DFT results

free-standing HfO$_{2}$(111) (rhombohedral R3 parent phase, thickness of 3 cation layers) (orientation given for a 5.1 × 5.1 × 5.1 Å bulk cell, uncapped, face labels follow the film's initial, as-cut polarization) was studied in HSE06 on r²SCAN+rVV10 geometries (remark: not checked against measurements), where its energy of the crystal that it was cut from relative to the bulk monoclinic (P21/c) phase equals 210.9 meV per cation.
a free-standing (111) slab of nonpolar orthorhombic (Pbcn) ZrO$_{2}$ with 5 cation layers (planes indexed using lattice constants 5.0, 5.6, 5.2 Å, after adsorption of 2 H$_{2}$O on each face of the 48 Å² cell) was studied in one-shot HSE06 on r²SCAN+rVV10 orbitals and geometries (remark: not checked against measurements), where its energy of the crystal that it was cut from relative to the bulk monoclinic (P21/c) phase equals 108.6 meV per cation.